DFT results

compound, system, functional, remark, "minimum segregation energy over all sites, referenced to an interstitial site in bulk MoSi₂ (negative = attractive) [eV]"
tetragonal MoSi₂(110)/TiN(111) CSL heterointerface (Ti-terminated TiN) with interstitial H, "one solute per 0.71 nm² of interface, lattice-matched at 4:9 surface cells with a 0.1° twist, mismatch strain of 0.9% and 0.6% taken up by TiN", RPBE, "not checked against measurements; an idealized interface, with no sites tried inside the TiN", -1.28
interstitial O at the (112)[1-10] symmetric tilt grain boundary in C11b MoSi2, one solute atom per 0.82 nm², r2SCAN, not checked against measurements, -1.89
interstitial O at the coincidence interface of tetragonal MoSi2(110) with bcc Ta(110), "one solute atom per 1.06 nm², matched at 3:7 surface cells, rotated by 24.7°, Ta strained by 1.4% and -3.1%", r2SCAN, "not checked against measurements; an idealized interface, with no sites tried inside the Ta", -5.12
interstitial O at the coincidence interface of tetragonal MoSi2(110) with N-terminated wurtzite AlN(000-1), "one solute per 0.71 nm² of interface, lattice-matched at 4:9 surface cells with a 0.1° twist, mismatch strain of -2.8% and -3.1% taken up by AlN", PBEsol, "not checked against measurements; an idealized interface, with no sites tried inside the AlN", -4.19